Simulation summary

DFT-r2SCAN run on Ca2NiAl3 (10-11) surface (space group P63/mmc), terminated by a half-occupied layer of Ni, with Al beneath finished: surface relaxation Δz of the outer Ni atoms (relative to the slab center, outward positive) = -0.61 Å
DFT-r2SCAN run on YPdGa2 (010) surface (space group Cmcm), Pd-terminated, with 2 Ga beneath finished: surface relaxation Δz of the outer Pd atoms (relative to the slab center, outward positive) = -0.28 Å
r²SCAN+rVV10 run on Ba5P4 (001) surface (space group Pnma), terminated by 2 Ba, with 2 Ba and P beneath finished: surface relaxation Δz of the outer Ba atoms (relative to the slab center, outward positive) = -0.25 Å
r²SCAN+rVV10 run on InAs2Se6 (110) surface (space group C2/c), Se-terminated, with As beneath finished: surface relaxation Δz of the outer Se atoms (relative to the slab center, outward positive) = 0.19 Å
DFT-r2SCAN run on topaz-type Al2GeO4F2 (100) surface, terminated by 2 O, with O beneath finished: surface relaxation Δz of the outer O atoms (relative to the slab center, outward positive) = 0.00 Å
r²SCAN+rVV10 run on BaAu2SbAs (100) surface (space group P21/m), Au-terminated, with BaAuAs beneath finished: surface relaxation Δz of the outer Au atoms (relative to the slab center, outward positive) = -0.30 Å
r²SCAN+U run on SmTiO3 (001) surface (space group Pnma), terminated by 2 O, with O beneath finished: surface relaxation Δz of the outer O atoms (relative to the slab center, outward positive) = -0.22 Å
DFT-r2SCAN run on LiBiF6 (0001) surface (space group R-3), terminated by a half-occupied layer of Li, with 3 F beneath finished: surface relaxation Δz of the outer Li atoms (relative to the slab center, outward positive) = -0.67 Å